{"formula": "first intermediate in the aqueous cleavage of the Si-Si bond of Si(OSiH3)3-SiH3 (a cluster model of silicon under its native oxide) by HF", "case": "3 further explicit waters, etchant at 1 mol/L, associative path; at this point: adduct", "xc": "ωB97M-V/SMD//B3LYP-D4", "Si-Si Wiberg bond order (bond to the leaving group)": 0.88, "intrinsic atomic orbital charge on the central Si [e]": 1.53, "intrinsic atomic orbital charge on the leaving Si [e]": 0.29, "Si-F Wiberg bond order (new bond)": 0.45}
{"formula": "second transition state in the aqueous oxidation of the Si-Si bond of SiH-Si under the dimer of a nine-atom cage cut from Si(100) and capped with H (a cluster model of silicon) by H2O2", "case": "3 further explicit waters, etchant at 1 mol/L, multistep oxidation; at this point: Si-O forms, Si-Si breaks, O-O breaks and 2 H transfers", "xc": "ωB97M-V/SMD//B3LYP-D4", "Si-Si Wiberg bond order (bond to the leaving group)": 0.70, "intrinsic atomic orbital charge on the central Si [e]": 0.02, "intrinsic atomic orbital charge on the leaving Si [e]": 0.59, "Si-O Wiberg bond order (forming bond)": 0.17}
{"formula": "first transition state in the aqueous cleavage of the Si-Si bond of SiH2(OH)-Si(OH)3 (a cluster model of silicon) by HF", "case": "3 further explicit waters, etchant at 1 mol/L, associative path; at this point: Si-F forms and 2 H transfers", "xc": "ωB97M-V/SMD//B3LYP-D4", "Si-Si Wiberg bond order (bond to the leaving group)": 0.87, "intrinsic atomic orbital charge on the central Si [e]": 0.78, "intrinsic atomic orbital charge on the leaving Si [e]": 1.52, "Si-F Wiberg bond order (forming bond)": 0.09}
{"formula": "first transition state in the aqueous cleavage of the Si-Si bond of SiH(OH)2-SiH3 (a cluster model of silicon) by F⁻", "case": "3 further explicit waters, etchant at 1 mol/L, associative path; at this point: Si-F forms", "xc": "ωB97M-V/SMD//B3LYP-D4", "Si-Si Wiberg bond order (bond to the leaving group)": 0.93, "intrinsic atomic orbital charge on the central Si [e]": 1.25, "intrinsic atomic orbital charge on the leaving Si [e]": 0.32, "Si-F Wiberg bond order (forming bond)": 0.18}
{"formula": "first transition state in the aqueous cleavage of the Si-Si bond of Si(OH)3-SiH3 (a cluster model of silicon) by HF2⁻ with NH4⁺", "case": "3 further explicit waters, etchant at 1 mol/L, its parts already together, associative path; at this point: Si-F forms", "xc": "ωB97M-V/SMD//B3LYP-D4", "Si-Si Wiberg bond order (bond to the leaving group)": 0.90, "intrinsic atomic orbital charge on the central Si [e]": 1.52, "intrinsic atomic orbital charge on the leaving Si [e]": 0.31, "Si-F Wiberg bond order (forming bond)": 0.21}
{"formula": "third transition state in the aqueous cleavage of the Si-Si bond of SiHF-Si on an edge of a ten-atom cage cut from silicon and capped with H, as on a (100) face (a cluster model of silicon) by HF", "case": "3 further explicit waters, etchant at 1 mol/L, associative path; at this point: H transfer", "xc": "ωB97M-V/SMD//B3LYP-D4", "Si-Si Wiberg bond order (bond to the leaving group)": 0.04, "intrinsic atomic orbital charge on the central Si [e]": 1.32, "intrinsic atomic orbital charge on the leaving Si [e]": -0.21}
{"formula": "first intermediate in the aqueous cleavage of the Si-Si bond of SiH2(OH)-Si(GeH3)3 (a cluster model of SiGe) by F⁻", "case": "3 further explicit waters, etchant at 1 mol/L, associative path; at this point: adduct", "xc": "ωB97M-V/SMD//B3LYP-D4", "Si-Si Wiberg bond order (bond to the leaving group)": 0.90, "intrinsic atomic orbital charge on the central Si [e]": 0.96, "intrinsic atomic orbital charge on the leaving Si [e]": -0.10, "Si-F Wiberg bond order (new bond)": 0.35}
{"formula": "the first transition state in the aqueous oxidation of the Si-Si bond of Si(SiH3)(OH)2-SiH3 (a cluster model of silicon) by peracetic acid with HF", "case": "3 further explicit waters, etchant at 1 mol/L, its parts already together, multistep oxidation; at this point: Si-O forms and H transfer", "xc": "ωB97M-V/SMD//B3LYP-D4", "Si-Si Wiberg bond order (bond to the leaving group)": 0.91, "intrinsic atomic orbital charge on the central Si [e]": 1.06, "intrinsic atomic orbital charge on the leaving Si [e]": 0.32, "Si-O Wiberg bond order (forming bond)": 0.23}
{"formula": "intermediate in the aqueous oxidation of the Si-Si bond of Si(OH)3-SiH3 (a cluster model of silicon) by HO2⁻", "case": "6 further explicit waters, etchant at 1 mol/L, multistep oxidation; at this point: adduct", "xc": "ωB97M-V/SMD//B3LYP-D4", "Si-Si Wiberg bond order (bond to the leaving group)": 0.81, "intrinsic atomic orbital charge on the central Si [e]": 1.54, "intrinsic atomic orbital charge on the leaving Si [e]": 0.22}
{"formula": "the second transition state in the aqueous oxidation of the Si-Si bond of SiH(OSiH3)(SiH3)-SiH3 (a cluster model of silicon's native oxide) by peracetic acid", "case": "3 further explicit waters, etchant at 1 mol/L, multistep oxidation; at this point: Si-O forms, Si-Si breaks and O-O breaks", "xc": "ωB97M-V/SMD//B3LYP-D4", "Si-Si Wiberg bond order (bond to the leaving group)": 0.78, "intrinsic atomic orbital charge on the central Si [e]": 0.84, "intrinsic atomic orbital charge on the leaving Si [e]": 0.35}
{"formula": "first transition state in the aqueous cleavage of the Si-Si bond of Si(SiH3)(OH)2-SiH3 (a cluster model of silicon) by HF with acetic acid", "case": "3 further explicit waters, etchant at 1 mol/L, its parts already together, associative path; at this point: Si-F forms", "xc": "ωB97M-V/SMD//B3LYP-D4", "Si-Si Wiberg bond order (bond to the leaving group)": 0.93, "intrinsic atomic orbital charge on the central Si [e]": 1.07, "intrinsic atomic orbital charge on the leaving Si [e]": 0.34, "Si-F Wiberg bond order (forming bond)": 0.18}
{"formula": "the intermediate in the aqueous cleavage of the Si-Si bond of Si(OH)3-SiH3 (a cluster model of silicon) by HF", "case": "3 further explicit waters, etchant at 1 mol/L, associative path; at this point: adduct", "xc": "ωB97M-V/SMD//B3LYP-D4", "Si-Si Wiberg bond order (bond to the leaving group)": 0.87, "intrinsic atomic orbital charge on the central Si [e]": 1.56, "intrinsic atomic orbital charge on the leaving Si [e]": 0.27, "Si-F Wiberg bond order (new bond)": 0.45}
{"formula": "the first transition state in the aqueous cleavage of the Si-Si bond of SiH(SiH3)2-SiH3 (a cluster model of silicon) by NH2O⁻", "case": "3 further explicit waters, etchant at 1 mol/L, associative path; at this point: Si-O forms", "xc": "ωB97M-V/SMD//B3LYP-D4", "Si-Si Wiberg bond order (bond to the leaving group)": 0.91, "intrinsic atomic orbital charge on the central Si [e]": 0.14, "intrinsic atomic orbital charge on the leaving Si [e]": 0.29, "Si-O Wiberg bond order (forming bond)": 0.14}
{"formula": "Si(SiH3)(OH)F-SiH3 in an aqueous medium", "case": "before any attack on the bond shown by the dash", "xc": "ωB97M-V/SMD//B3LYP-D4", "Si-Si Wiberg bond order (bond to the leaving group)": 0.94, "intrinsic atomic orbital charge on the central Si [e]": 1.12, "intrinsic atomic orbital charge on the leaving Si [e]": 0.35, "HOMO energy [eV]": -9.457, "LUMO energy (may be a diffuse state) [eV]": 0.825}
{"formula": "second transition state in the aqueous cleavage of the Si-Si bond of Si(SiH3)F2-SiH3 (a cluster model of silicon) by water (helped by H3PO4)", "case": "3 further explicit waters, etchant at 1 mol/L, associative path; at this point: Si-Si breaks and 2 H transfers", "xc": "ωB97M-V/SMD//B3LYP-D4", "Si-Si Wiberg bond order (bond to the leaving group)": 0.15, "intrinsic atomic orbital charge on the central Si [e]": 1.57, "intrinsic atomic orbital charge on the leaving Si [e]": -0.25}
{"formula": "first transition state in the aqueous cleavage of the Si-Si bond of SiH(OH)-Si on an edge of a ten-atom cage cut from silicon and capped with H, as on a (100) face (a cluster model of silicon) by F⁻", "case": "3 further explicit waters, etchant at 1 mol/L, associative path; at this point: Si-F forms", "xc": "ωB97M-V/SMD//B3LYP-D4", "Si-Si Wiberg bond order (bond to the leaving group)": 0.94, "intrinsic atomic orbital charge on the central Si [e]": 0.77, "intrinsic atomic orbital charge on the leaving Si [e]": 0.01, "Si-F Wiberg bond order (forming bond)": 0.12}